Calculated properties

1. SiO2 on Si(001) (model 3), Si atom (bonded to 4 Si at 2.35 to 2.57 Å; 2.1 Å from the defect's centre; 7.7 Å into the Si from the interface) at a Si vacancy (charge -2; 8.8 Å into the Si from the interface) in a stack: HSE06 (remark: one small model of the interface; the carrier is trapped on other atoms nearby) ground-state intrinsic atomic orbital (IAO) charge on the silicon atom -0.09 e